Relaxed structures from a DFT study of the reaction SiCl4(g) → SiCl3* + Cl* (dissociative adsorption) at neighbouring atoms of two dimers in one row (bare Si and bare Si) on otherwise H-covered Si(001)-2×1

They can include metastable forms and reference structures, such as a clean host or a free molecule. Learned potentials proposed many of the starting structures, and made any amorphous part.

A slab (Cl4H46Si113), relaxed in r2SCAN+rVV10 with the first 64 atoms held:
163
Lattice="15.3748 0 0 0 15.3748 0 0 0 27.5" pbc="T T F"
H 1.922 0.789 6
H 5.766 0.789 6
H 9.609 0.789 6
H 13.453 0.789 6
H 1.922 3.055 6
H 5.766 3.055 6
H 9.609 3.055 6
H 13.453 3.055 6
H 1.922 4.633 6
H 5.766 4.633 6
H 9.609 4.633 6
H 13.453 4.633 6
H 1.922 6.899 6
H 5.766 6.899 6
H 9.609 6.899 6
H 13.453 6.899 6
H 1.922 8.476 6
H 5.766 8.476 6
H 9.609 8.476 6
H 13.453 8.476 6
H 1.922 10.742 6
H 5.766 10.742 6
H 9.609 10.742 6
H 13.453 10.742 6
H 1.922 12.32 6
H 5.766 12.32 6
H 9.609 12.32 6
H 13.453 12.32 6
H 1.922 14.586 6
H 5.766 14.586 6
H 9.609 14.586 6
H 13.453 14.586 6
Si 1.922 1.922 6.968
Si 5.766 1.922 6.968
Si 9.609 1.922 6.968
Si 13.453 1.922 6.968
Si 1.922 5.766 6.968
Si 5.766 5.766 6.968
Si 9.609 5.766 6.968
Si 13.453 5.766 6.968
Si 1.922 9.609 6.968
Si 5.766 9.609 6.968
Si 9.609 9.609 6.968
Si 13.453 9.609 6.968
Si 1.922 13.453 6.968
Si 5.766 13.453 6.968
Si 9.609 13.453 6.968
Si 13.453 13.453 6.968
Si 0 1.922 8.327
Si 3.844 1.922 8.327
Si 7.687 1.922 8.327
Si 11.531 1.922 8.327
Si 0 5.766 8.327
Si 3.844 5.766 8.327
Si 7.687 5.766 8.327
Si 11.531 5.766 8.327
Si 0 9.609 8.327
Si 3.844 9.609 8.327
Si 7.687 9.609 8.327
Si 11.531 9.609 8.327
Si 0 13.453 8.327
Si 3.844 13.453 8.327
Si 7.687 13.453 8.327
Si 11.531 13.453 8.327
Si 3.876 0 9.683
Si 7.654 0 9.684
Si 11.567 0.001 9.68
Si 15.344 0 9.683
Si 3.876 3.843 9.683
Si 7.655 3.844 9.684
Si 11.567 3.844 9.681
Si 15.343 3.843 9.683
Si 3.875 7.687 9.684
Si 7.655 7.688 9.686
Si 11.56 7.688 9.686
Si 15.341 7.687 9.683
Si 3.876 11.531 9.684
Si 7.655 11.531 9.687
Si 11.56 11.53 9.687
Si 15.342 11.531 9.684
Si 1.923 -0.001 10.959
Si 9.613 0.003 10.951
Si 1.922 3.843 10.958
Si 9.612 3.843 10.953
Si 1.921 7.686 10.957
Si 9.606 7.691 10.967
Si 1.922 11.531 10.96
Si 9.606 11.529 10.968
Si 5.764 0 11.126
Si 13.455 0.003 11.12
Si 5.765 3.842 11.124
Si 13.455 3.843 11.123
Si 5.763 7.687 11.126
Si 13.452 7.685 11.123
Si 5.764 11.532 11.127
Si 13.453 11.531 11.124
Si 1.923 1.921 12.274
Si 9.613 1.923 12.268
Si 1.921 5.764 12.274
Si 9.613 5.765 12.272
Si 1.919 9.607 12.274
Si 9.612 9.609 12.298
Si 1.924 13.453 12.278
Si 9.614 13.458 12.27
Si 5.766 1.921 12.528
Si 13.454 1.922 12.524
Si 5.759 5.764 12.524
Si 13.454 5.763 12.525
Si 5.751 9.61 12.527
Si 13.454 9.606 12.522
Si 5.758 13.453 12.53
Si 13.454 13.457 12.519
Si 0.109 1.921 13.766
Si 3.735 1.92 13.769
Si 7.801 1.922 13.761
Si 11.424 1.924 13.763
Si 0.108 5.764 13.767
Si 3.732 5.764 13.768
Si 7.789 5.755 13.758
Si 11.425 5.763 13.765
Si 0.104 9.605 13.763
Si 3.726 9.609 13.774
Si 7.769 9.609 13.78
Si 11.437 9.609 13.777
Si 3.732 13.45 13.781
Si 0.105 13.456 13.762
Si 7.793 13.467 13.756
Si 11.429 13.458 13.76
Si 8.421 7.68 14.93
Si 8.434 11.54 14.914
Si 0.713 -0.001 14.987
Si 3.122 0.001 14.992
Si 8.413 0.005 14.985
Si 10.819 0.002 14.982
Si 0.717 3.842 14.987
Si 3.125 3.842 14.988
Si 8.406 3.84 14.984
Si 10.814 3.843 14.985
Si 0.714 7.686 14.987
Si 3.122 7.684 14.989
Si 10.821 7.684 14.985
Si 0.698 11.53 14.977
Si 3.101 11.527 14.991
Si 10.828 11.537 14.98
H 0.176 -0.001 16.38
H 3.651 0.009 16.389
H 7.885 0.02 16.38
H 11.355 0.004 16.376
H 0.181 3.841 16.381
H 3.66 3.843 16.382
H 7.868 3.839 16.377
H 11.348 3.842 16.379
H 0.177 7.686 16.38
H 3.657 7.681 16.384
H 11.345 7.673 16.382
H 0.163 11.531 16.371
H 3.592 11.512 16.397
H 11.344 11.551 16.38
Cl 6.069 9.843 17.421
Cl 5.942 13.162 17.414
Si 6.538 11.526 18.447
Cl 8.538 11.606 18.749
Cl 5.593 11.493 20.233
